DFT results

ScPdAg [Fmm2] by HSEsol -> calculated E<sub>gap</sub> 0.0 eV